MoO2Cl2 adsorbed on the Mo(321) surface precovered with 10.8 × 10^14 O atoms/cm² (1.11 nm² cell) was studied in RPBE//rev-vdW-DF2 (remark: the same calculation in rev-vdW-DF2 missed its lab check on clean surfaces; the layer rearranges into a higher form than its reference, and a lower one may exist; an adsorbed state may be short-lived; it may split as it lands), where its coverage-induced change in adsorption energy from the clean surface (positive if weaker) equals 3.81 eV.
H2 adsorbed on ethylbenzene-precovered Ru(0001) (1.9 PhEt/nm²) (1.59 nm² cell, PhEt: ethylbenzene) was studied in optB88-vdW//rev-vdW-DF2 (remark: the same calculation in rev-vdW-DF2 missed its lab check on clean surfaces; an adsorbed state may be short-lived; it may split as it lands; the clean surface's cell may differ in width), where its coverage-induced change in adsorption energy from the clean surface (positive if weaker) equals 0.11 eV.